First-principles data

[r²SCAN] Zr6C3O2 in C2/m, (110) surface, 14.1 Å film: surface energy per unit area = 2.6 J m-2
[GGA-PBEsol] BaScAuTe3 in Cmcm, no. 63, S on the Te site (3-fold site), 1 in 18: substitution energy E_sub = -0.6 eV
[r2SCAN+D3(BJ)-ATM] ordered ZrIn0.5Al0.5 in I-4m2, no. 119, (100) surface plane, 4.1 Å film: mean density of states in a window of roughly ±0.2 eV centred on EF = 0.692 states/eV per atom
[GGA-PBEsol] Fe2Co3 in I4/mmm, no. 139, neutral Fe-site vacancy, 25-atom cell: average displacement of first-nearest-neighbor atoms away from the defect site = -0.049 Å, displacement d_max of the most displaced host atom = 0.070 Å
[r2SCAN+D3(BJ)] Ta12S23Br in P31m, no. 157: unit-cell parameter a = 5.806 Å, c = 23.91 Å
[MACE-MPA-0+D3(BJ) (machine-learned potential)] In4PAs2Sb in I-42m, no. 121, Sn on the In site, 1 in 16: substitution energy E_sub = 0.6 eV
[r²SCAN] Mg4Pt2GaSi in P-6m2, no. 187, (11-20) surface plane, 8.6 Å film: mean nearest-neighbour (NN) spacing = 2.598 Å, slab thickness between the outermost nuclei = 6.893 Å, smallest interatomic separation = 2.323 Å
[r²SCAN] ordered Zr0.6Ti0.4N in Immm, no. 71, (010) surface plane, 4.4 Å film: WF = 2.7 eV